Calculated properties

compound; space group; system; theory; remark; result
2H-WS2; P63/mmc; interstitial P, with the pure elements as reservoirs; HSE06; "a lower state may be missing; not checked against measurements"; "formation energy with the Fermi level at midgap 3.13 eV; thermodynamically stable charge state at EF = E_VBM + Eg/2 -1 e; formation energy (charge 0, Fermi level at VBM) 3.77 eV; formation energy (charge -1, Fermi level at VBM) 3.93 eV"
IrSi growth on Si-terminated IrSi(011) (unit cell with b < a < c) by thermal ALD with sequential pulses of Ir(acac)3 and SiH3Cl; -; doses: 10 Pa for 2 s then 100 Pa for 10 s, with 5 s purges, acac: acetylacetonate; a mean-field microkinetic model on RPBE//rev-vdW-DF2 (worse than guessing on published processes); "this model missed its lab check; growth from the precursor alone may be false; the model has no sink for the precursor's carbon, so any that stays limits growth; some by-products' volatility is assumed; no growth of IrSi; that may be false, as this functional puts deposition too far uphill"; "net number of Ir atoms deposited per unit area per cycle at 300 °C 0.00 atoms/nm²; net number of Si atoms deposited per unit area per cycle at 300 °C 0.00 atoms/nm²; net number of Ir atoms deposited per unit area per cycle at 400 °C 0.00 atoms/nm²; net number of Si atoms deposited per unit area per cycle at 400 °C 0.00 atoms/nm²"